| Crystal | Space group | System | Method | Remark | Calculated band gap [eV] |
|---|---|---|---|---|---|
| Ca3LaGe2 | Pmc21 | (110) surface, 4.2 Å film | DFT (PBEsol) | - | 0.00 |
| Nb-In compound Nb8In | #139 | (110) surface, 13.9 Å film | HSE06 hybrid DFT | - | 0.00 |
| GeSn2C3 | #1 | - | HSE06 hybrid DFT | - | 0.00 |
| Au2GaSb (gold gallium antimonide) | #122 | (110) surface, 8.0 Å film | HISS | - | 0.00 |
| NaAlPb2O6 (sodium aluminum lead oxide) | #146 | - | DFT-LDA | - | 0.72 |
| Ta4Mo | - | (100) film, about 11 Å thick ({210} on the underlying cubic axes) | HSE06 hybrid DFT | - | 0.00 |
| V-W compound V4W5 | #139 | (100) surface, 9.2 Å film | DFT-LDA | - | 0.00 |
| Ag2InGaSe2Te2 | C2 | - | DFT (PBEsol) | doubtful: the gap is so narrow that the bands may be crossed or inverted | 0.13 |
| PtNb2S4Se2 | #12 | two-dimensional crystal, 2 layers | DFT-LDA | - | 0.00 |
| Sc-Au-Cu-Ga compound Sc4Au2CuGa | #166 | - | DFT (PBEsol) | - | 0.00 |
| HfTi2C2N | I4mm | (110) surface, 4.4 Å film | optB88-vdW | - | 0.00 |
| La-Au-Zn compound La8AuZn2 | #12 | (110) surface, 10.0 Å film | HSE06 hybrid DFT | - | 0.00 |
| Sr-Cu-Al compound Sr4Cu2Al3 | #12 | (110) surface, 11.7 Å film | HSE06 hybrid DFT | - | 0.00 |
| Mg2TeS | Cm | - | TASK | - | 4.08 |
| Eu2O2S | #164 | (10-11) surface, 5.9 Å film | HSE06 hybrid DFT | doubtful | 0.60 |
| TaMnGe (tantalum manganese germanide) | #189 | (10-10) surface, 16.7 Å film | PBEsol+DMFT | - | 0.00 |